Computed values

(110) tetragonal TiTa2NbC4 surface [P4/mmm, no. 123], 6.6 Å slab by r2SCAN+SOC → calculated bandgap 0.00 eV
(110) cubic NiCuAl2 surface [Fm-3m, no. 225], 10.3 Å slab by r²SCAN → mean nearest-neighbour (NN) spacing 2.474 angstrom, film thickness (nucleus to nucleus) 8.360 angstrom, minimum nearest-neighbour distance 2.406 angstrom
monoclinic SrAg4In8 [C2/m, no. 12], neutral silver-on-indium antisite defect (10-fold site), simulation box of 26 atoms by r²SCAN → DOS within ~0.4 eV of EF 0.303 states/eV per atom
Sc8As3PSe4 [R-3m], S substituting for Se (site 1 of 2), 1 in 8 by GGA-PBEsol → DOS within ~0.4 eV of EF 0.395 states/eV per atom
paraguanajuatite (bismuth selenide), vanadium-on-bismuth substitution, 1/14 substitution by r²SCAN (remark: doubtful: the run may have ended in a false, metastable or unconverged electronic or spin state) → largest local spin magnetic moment μ_spin 2.161 μB
(100) tetragonal BaPt4Si4 surface [I4/m, no. 87], 12.7 Å slab by HSE → DOS within ~0.2 eV of EF 0.255 states/eV per atom
(110) tetragonal Pb2Sn2S3Se surface [P4mm, no. 99], 11.7 Å slab by HISS+SOC → calculated smallest direct gap 1.742 eV
ordered Mg2Si0.25Sn0.75, (111)-oriented film, around 12 angstroms thick, outermost magnesium swapped out for cadmium by HSE → electron affinity χ 3.65 eV
hexagonal Mg14NiSn [P-6m2, no. 187], neutral missing magnesium atom (next to 10 Mg and 2 Ni), simulation box of 32 atoms by GGA-PBEsol → DOS within ~0.4 eV of EF 0.383 states/eV per atom
(100) tetragonal CaRuRhAs2 surface [I-4m2, no. 119], 6.1 Å slab by MS-B86bl → work function Φ 3.90 eV
orthorhombic Au4Ag3Bi [Pmma, no. 51], neutral gold-on-silver antisite defect (site 3 of 3), simulation box of 32 atoms by SCAN+rVV10 (remark: doubtful) → DOS within ~0.4 eV of EF 0.261 states/eV per atom
trigonal TiTa6Nb2 [P-3m1, no. 164] by GGA-PBEsol → DOS within ~0.4 eV of EF 1.376 states/eV per atom
Si2C [P2/m], (010) surface, 7.7 Å film by SCAN+rVV10 → work function Φ 4.66 eV
tetragonal Mn4Al3 [I4/mmm, no. 139] by r²SCAN → C33 253.5 GPa, C44 198.3 GPa, VRH Poisson's ratio 0.232, longitudinal wave velocity of the polycrystalline aggregate 7.749 km s⁻¹, vt (polycrystal) 4.577 km s⁻¹, Debye temperature from elastic constants 663.9 K
tetragonal ordered AuIn0.5Al1.5 [P-4m2, no. 115] by GGA-PBEsol → DOS within ~0.4 eV of EF 0.285 states/eV per atom
trigonal Hf2Ta2CN3 [P-3m1, no. 164] by r²SCAN → a 3.077 angstrom, lattice parameter c 10.91 angstrom, D_calc 14.34 g/cm3, mean nearest-neighbour (NN) spacing 2.234 angstrom, minimum nearest-neighbour distance 2.221 angstrom
(110) tetragonal Co2PtNi2 surface [I4/mmm, no. 139], 5.5 Å slab by GGA-PBEsol → specific surface energy 2.57 J/m^2
cubic V6WGe [Pm-3, no. 200], manganese-on-tungsten substitution, 1/4 substitution by r2SCAN+rVV10 → DOS within ~0.4 eV of EF 0.849 states/eV per atom
hexagonal ZrCo3Si2 [P6/mmm, no. 191], tin-on-silicon substitution, 1/12 substitution by r2SCAN+SOC → DOS within ~0.4 eV of EF 0.575 states/eV per atom
LuNbO4 [C2/m] by r²SCAN → mean atomic volume 14.8 Å³ per atom
orthorhombic Sc2Zn3Si [Fmmm, no. 69], neutral missing silicon atom, pure-element reservoirs, 36-atom supercell by PET-OMat-S (machine-learned potential) → defect formation enthalpy ΔHf 2.06 eV
orthorhombic Cu2ZnSiSe2Te2 [Fmm2, no. 42] by r²SCAN → enthalpy of formation -0.34 eV/atom
tetragonal ScMnRuSi2 [I-4m2, no. 119], neutral manganese-on-scandium antisite defect, pure-element reservoirs, 25-atom supercell by MACE-MPA-0 (machine-learned potential) → defect formation enthalpy ΔHf 2.88 eV
hexagonal Nb4InGaB2 [P-6m2, no. 187], cadmium-on-indium substitution, 1/4 substitution by HSE (remark: doubtful: it includes the strain energy of another functional's geometry) → energy of substitution 0.72 eV
(010) monoclinic ScIn2GaN4 surface [Cm, no. 8], 8.0 Å slab by r2SCAN+D3(BJ)-ATM (remark: doubtful: it includes the strain energy of another functional's geometry) → specific surface energy 2.25 J/m^2
monoclinic HfZrS2Se2 [Pm, no. 6], 2D sheet, 1-layer-thick film by HISS → calculated smallest direct gap 1.845 eV, mh* (harmonic average over directions) 0.234 m₀
delafossite silver aluminate [R-3m, no. 166], chromium-on-aluminum substitution, 1/16 substitution by r2SCAN+rVV10 → energy of substitution 2.13 eV
monoclinic MgZnGa4Se6Te2 [C2, no. 5] by r²SCAN → calculated bandgap 1.36 eV
tetragonal Fe2CoPd3 [P4/mmm, no. 123] by vdW-DF-C09 → DOS within ~0.2 eV of EF 0.990 states/eV per atom, spin polarisation near the Fermi level -73.93 %, largest local spin magnetic moment μ_spin 2.933 μB
monoclinic La8Sb2Se5S [Cm, no. 8], dopants on mutually distant sites by HSE (remark: doubtful: it includes the strain energy of another functional's geometry) → pair association energy (negative favors association) 0.038 eV
monoclinic As2SSe2 [C2/m, no. 12], antimony-on-arsenic substitution (6-fold site), 1/12 substitution by HSE06+D3(BJ) (remark: doubtful: it includes the strain energy of another functional's geometry) → energy of substitution -0.15 eV
(001) tetragonal Ni4Al surface [I4/m, no. 87], 7.1 Å slab by GGA-PBEsol → work function Φ 4.90 eV